Simulation summary

freestanding (111)-oriented ZrO2 thin film 5 cation layers thick, cut from the ferroelectric orthorhombic Pca2_1 phase, polar c axis, coverage of 2 H2O per 46 Å² on each face by r2SCAN+rVV10 (remark: not checked against measurements; it may have no barrier to the lower form; only metastable) → change from the bulk in the spacing between cation layers 1 and 2 (counted from the polarization's positive face) 2.0 %, change from the bulk in the spacing between cation layers 2 and 3 (counted from the polarization's positive face) 0.9 %, change from the bulk in the spacing between cation layers 3 and 4 (counted from the polarization's positive face) 0.8 %, change from the bulk in the spacing between cation layers 4 and 5 (counted from the polarization's positive face) 0.8 %
isolated slab with 2 metal-atom layers built from bulk P21/c HfO2 in the (001) orientation, H2O uptake: 2 per 26 Å² per face by r2SCAN+rVV10 (remark: not checked against measurements) → change from the bulk in the spacing between cation layers 1 and 2 (counted from the surface, mean of both faces) 1.9 %